gas-phase ion-pair formation e⁻ + AlH(tBu) → AlH⁻ + tBu⁺ + e⁻ | ωB97M-V//ωB97X-D3(BJ) (remark: not checked against measurements) | 0 K thermochemical threshold energy 7.84 eV
interstitial Mo in amorphous Zn$_2$SiO$_4$, total cell charge +3, mean over cells of the lowest-energy site | r2SCAN (remark: a learned potential made the glass) | Bader effective charge of Mo, positive for electron loss 1.98 e | net magnetic moment (spin) 3 μ_B
fluorinated α-Al$_2$O$_3$ (0001) surface with an F coverage of 10.2 nm⁻², reaction AlI2* + F* → Al vacancy + AlFI2(g) at a top Al atom (originally bonded to 3 F and 3 O), on a reconstructed surface, cell area 1.37 nm² | r2SCAN+rVV10 (remark: not checked against measurements; a state may be metastable; the starting site has a lower form; the surface has many rebuilt forms, and lower ones may exist) | energy required for desorption of the etch product 4.69 eV
bare W(110), Cl atom (in AlCl; bonded to Al) of reacted AlCl3 (split into AlCl (on W) and 2 × Cl (on W)), coverage 0.88 per nm² | r2SCAN ΔSCF on r2SCAN+rVV10 geometries (remark: not checked against measurements; other products may be lower; a charge-transfer final state, so the main line may lie higher) | Cl 2p3/2 binding energy shift relative to Cl bonded to Al in gas-phase AlCl$_3$ (work function of the adsorbate-free surface added) -2.81 eV | Cl 2p3/2 final-state shift (screening part only) vs. Al-bonded Cl in AlCl$_3$(g), after adding the adsorbate-free surface work function -2.17 eV
CN-precovered Ru(0001) (2.0 CN per nm²) with adsorbed CH$_3$CC, supercell area of 1.02 nm² | RPBE//rev-vdW-DF2 (remark: the same calculation in rev-vdW-DF2 missed its lab check on clean surfaces) | formation energy ΔE$_f$ with respect to gaseous CH$_4$ and H$_2$ 3.32 eV | weakening of adsorption relative to the clean surface (positive if weaker) 0.08 eV
a-In-Zn-O (cation ratio In:Zn = 1:2), O atom (bonded to 2 In and 2 Zn; 3.92 Å from the defect) at interstitial H (charge -1; as a hydroxyl; nearest metals Zn at 2.3 Å, Zn at 2.4 Å, Zn at 2.5 Å, In at 2.8 Å and Zn at 3.0 Å) | LAK on r2SCAN geometries (remark: such values missed their lab check; a learned potential made the glass; metals trap two of the electrons, and in HSE06 such forms are almost never as stable as charge +1) | nuclear quadrupole coupling constant C_Q of ¹⁷O 1.73 MHz
RhCl(PF3)2 adsorbed on Rh(111) precovered with 12.7 H per nm², 1.57 nm² cell | rev-vdW-DF2 | q$_{ads}$ (Bader) -0.21 e | work function change upon adsorption, ΔΦ 0.15 eV | harmonic ν$_{max}$ of the adsorbate 852 1/cm
InGaZnO$_4$ (amorphous), Zn atom (bonded to 4 O; to 5 O without the defect; 2.92 Å from the defect) at interstitial H (charge +1; as a hydroxyl; nearest metals Zn at 2.4 Å, Zn at 2.5 Å, Zn at 2.6 Å, In at 2.7 Å and Zn at 2.9 Å) | HSE06 on r2SCAN geometries (remark: such values missed their lab check; a learned potential made the glass; includes a lasting rearrangement of the glass) | electric quadrupole interaction constant C_Q(⁶⁷Zn) 22.4 MHz
gaseous PdCl2(PMe3)⁺, doublet, cation of: dichloro(trimethylphosphine)palladium | ωB97X-D3(BJ) | zero-point energy 3.234 eV
wurtzite AlN (space group P63mc), O on N's site next to a vacancy of Al, charge 0, spin 1, about Cs symmetry, nucleus: Al with 4 N at 1.87 to 1.89 Å, 1.87 Å from the atom with the most spin, mean of 2 alike, the higher in isotropic coupling's size of 2 such | DD-PBE0 on HSE06 geometries (remark: the isotropic part lacks core polarization) | ²⁷Al isotropic hyperfine coupling constant -13.9 MHz | ²⁷Al anisotropic hyperfine constant b (A∥ = a + 2b) 0.62 MHz
reaction Ti(CH3CH(CH3)O)2(NH2)* → Ti(CH3CH(CH3)O)(NH2)* + CH3CH(CH3)O* on N/Ti-terminated TiN(100) | RPBE//rev-vdW-DF2 (remark: this method puts whole depositions too far uphill) | ΔE of reaction with adsorbates at infinite separation 0.70 eV
CH$_3$C(CH$_3$)CH$_3$ surface species on an WSi$_2$(112) slab (tetragonal, Si-terminated) | optB88-vdW//rev-vdW-DF2 (remark: the same calculation in rev-vdW-DF2 missed its lab check) | formation energy ΔE$_f$ with respect to gaseous CH$_4$ and H$_2$ 1.15 eV
amorphous phase of ZrSiO$_4$, reaction Si-O + H2O → Si-OH + H-O of one molecule with one Si-O bond, at one 1.64 Å bond picked for a low transition state, with the attacked Si bonded to 4 O, and the leaving O to 1 Si and 2 Zr at angles of 100° and 137° to the bond, before the molecule comes | r2SCAN+rVV10 (remark: a learned potential made the glass) | Bader charge on the attacked Si atom 3.23 e | AIM charge on the departing oxygen atom -1.49 e
Al$_8$Mo$_3$ (space group C2/m), V_Al-V_Mo divacancy, unit cell angle β = 101° | RPBE (remark: the same calculation in r2SCAN missed its lab check on diffusion in compounds; a lower path may exist; uses lower magnetic states in which it wasn't relaxed) | b-axis migration barrier 2.93 eV | E$_f$ + E$_m$ for diffusion along [010], stoichiometric crystal at 300 °C 5.74 eV | E$_m$ (∥ b) from the lowest metastable minimum on the path 2.52 eV | activation energy for migration along [001] 3.46 eV | Q∥c (formation plus migration), stoichiometric crystal at 300 °C 6.26 eV | activation energy for c-axis migration, measured from the lowest-lying metastable configuration on the path 3.09 eV
H-atom loss on electron ionization of gaseous CF$_3$CH=CHCF$_3$ (products: CF$_3$CHCCF$_3$⁺ + H + 2 e⁻), parent molecule: (E)-1,1,1,4,4,4-hexafluoro-2-butene | r2SCAN-D4//ωB97X-D3(BJ) | 0 K thermochemical threshold energy 14.39 eV
an extra Na atom in amorphous Al3O3N, Fermi level at mid-gap | HSE06 on r2SCAN geometries (remark: not checked against measurements; a learned potential made the glass) | q of the most stable charge state 1 e